HISS+SOC predicts that rhombohedral magnesium tin bromide MgSnBr₆ (R3̄) (+1.5% biaxial strain in the (0001) plane) has a theoretical band gap E_g of 2.70 eV. vdW-DF-C09 predicts that rhombohedral cadmium gallium bismuth telluride CdGa₄Bi₄Te (R3m) (-1.5% biaxial strain in the (11-20) plane) has a theoretical band gap E_g of 0.00 eV. Measurements on unstrained Ga2S3 (Cc) find a band gap of 3.2 eV. DFT-HSE06 predicts that monoclinic Ga₂S₃ (+2.4% biaxial strain in the (001) plane, other dimensions held) has a theoretical band gap E_g of 2.88 eV. DFT-HSE06 predicts that rhombohedral Zn₃Cd₂Se₃Te₂ (R3m) (+1% biaxial strain in the (11-20) plane, other dimensions held) has a theoretical band gap E_g of 0.85 eV. Experiment gives unstrained B2S3 (phase not stated) a band gap of 3.7 eV. DFT-HSE06 gives B2S3 (Cmc21) (-0.5% uniaxial strain along [100]) a theoretical band gap E_g of 3.03 eV. DFT-HSE06 gives MgCd7S8 (P3m1) a theoretical band gap E_g of 2.43 eV. PBE0 gives tetragonal W₂SO₅ (P4mm) (+1% biaxial strain in the (110) plane) a theoretical band gap E_g of 2.35 eV. DFT-r2SCAN gives orthorhombic Pb₂AcNaSe₂S₂ (Imm2) a theoretical band gap E_g of 1.17 eV.